Au substituting for Ir (14-fold site) in Sc2Ir5P2 [P4/mmm] (1 in 20) was studied in PBEsol, where its substitution energy equals -0.1 eV.
Within rVV10, Pb substituting for Bi (site 3 of 3) in ScBi3Sb2Te9 [P3m1] (1 in 9) is found to have a substitution energy of -0.1 eV.
Within HSE06, Pd substituting for Au in Y2Au [Pnma] (1 in 8) (remark: doubtful: it includes the strain energy of another functional's geometry) is found to have a substitution energy of 0.0 eV.
Scandium replacing hafnium (Sc(Hf)) in Hf2V3Rh [R-3m] (sublattice concentration 1/8) was studied in HSE06 (remark: doubtful: it includes the strain energy of another functional's geometry), where its substitution energy equals 0.5 eV.
Gold replacing tantalum (AuTa) (site 1 of 2) in 6R-TaSe2 (sublattice concentration 1/8) was studied in optPBE-vdW (remark: doubtful: it includes the strain energy of another functional's geometry), where its substitution energy equals 3.1 eV.
Within HSE06, scandium replacing palladium (ScPd) (site 1 of 2) in D022 NbPd3 (sublattice concentration 1/27) is found to have a substitution energy of 0.6 eV.
Within HSE06, tantalum replacing niobium (TaNb) in YNbSi [P4/nmm] (sublattice concentration 1/8) is found to have a substitution energy of 0.1 eV.
Within PBEsol, platinum replacing rhodium (PtRh) in Li3RhH4 [Cmcm] (sublattice concentration 1/8) is found to have a substitution energy of -0.3 eV.